Simulation summary

We ran HSE06 on Ti₄InC₂As in P6̄m2 and found that its formation enthalpy is -0.92 eV per atom.
When BaCaPF in P4/nmm is calculated with PBEsol, the formation enthalpy is -2.11 eV per atom.
When CaGa₂Si₂ in P3̄m1 is calculated with PET-OMat-S (machine-learned potential), the formation enthalpy is -0.21 eV per atom.
When Co₂Al₂GaSi in Imma is calculated with r2SCAN, the formation enthalpy is -0.32 eV per atom.
When Cd3Mg3S4Te2 in P3m1 is calculated with r2SCAN, the formation enthalpy is -1.03 eV per atom.
We ran HSE06 on Cs₃LuBrCl₅ in P1 and found that its formation enthalpy is -2.27 eV per atom.
When B2NP in R3m is calculated with PBEsol, the formation enthalpy is -0.35 eV per atom.
We ran PBEsol on ZrPtIn5 in P4/mmm and found that its formation enthalpy is -0.30 eV per atom.
We ran r2SCAN on SrGa₄ in I4/mmm and found that its formation enthalpy is -0.48 eV per atom.
We ran LDA on YTi₂Al₆ in P6/mmm and found that its formation enthalpy is -0.33 eV per atom.
When Ba₂AlBiO₆ in Fm3̄m is calculated with LDA, the formation enthalpy is -2.66 eV per atom.
When CsLiHgSe2 in I-4m2 is calculated with r2SCAN, the formation enthalpy is -1.06 eV per atom.
We ran PET-OMAD-S (machine-learned potential) on TaV₃C₄ in Pm3̄m and found that its formation enthalpy is -0.52 eV per atom.
When Zr₂N₂Se in P3̄m1 is calculated with PET-OMat-S (machine-learned potential), the formation enthalpy is -1.68 eV per atom.
We ran LDA on In₃Al₂SbAs₄ in R3m and found that its formation enthalpy is -0.23 eV per atom.
We ran rVV10 on MgPt₃S₈ in R3̄m and found that its formation enthalpy is -0.48 eV per atom.
We ran LDA on Ba4Tl3InBi2As2 in Cm (remark: doubtful: it includes the strain energy of another functional's geometry) and found that its formation enthalpy is -0.68 eV per atom.
We ran PBEsol on MgCdSeTe in R3m and found that its formation enthalpy is -0.74 eV per atom.
When Lu₂Pd₂PBiO₂ in P4mm is calculated with optB88-vdW (remark: doubtful: it includes the strain energy of another functional's geometry), the formation enthalpy is -1.83 eV per atom.
We ran LAK on YCuIn5 in P4/mmm (remark: doubtful: it includes the strain energy of another functional's geometry) and found that its formation enthalpy is -0.25 eV per atom.
We ran r2SCAN on MgSiAsP in I2₁2₁2₁ and found that its formation enthalpy is -0.47 eV per atom.
When MoCu₄ in I4/m is calculated with PET-OMat-S (machine-learned potential), the formation enthalpy is 0.31 eV per atom.
We ran LDA on In2AlP2As in Cm (remark: doubtful: it includes the strain energy of another functional's geometry) and found that its formation enthalpy is -0.32 eV per atom.
When CaAuPtGe₂ in I4̄m2 is calculated with PBEsol, the formation enthalpy is -0.59 eV per atom.
When CsZnSbBr₄Cl₂ in C2 is calculated with LDA (remark: doubtful: it includes the strain energy of another functional's geometry), the formation enthalpy is -1.26 eV per atom.
We ran PET-OMat-S (machine-learned potential) on Tl₂HSI in P4mm and found that its formation enthalpy is -0.46 eV per atom.
When Cd₂SSe in P4̄m2 is calculated with HSE06, the formation enthalpy is -0.77 eV per atom.
We ran rSCAN on Ba2BiNbO6 in C2/m (remark: doubtful: it includes the strain energy of another functional's geometry) and found that its formation enthalpy is -2.69 eV per atom.
When Hf5ZrGa3N3 in Cm is calculated with HSE06, the formation enthalpy is -1.16 eV per atom.
We ran HSE06 on NaCu₂PSeS₃ in Cm and found that its formation enthalpy is -0.57 eV per atom.
We ran PBEsol on Ga₂Al₂PBi₃ in P3m1 and found that its formation enthalpy is 0.01 eV per atom.
When Ba₂Rh₂Si₅Ge in Amm2 is calculated with MACE-MPA-0 (machine-learned potential), the formation enthalpy is -0.54 eV per atom.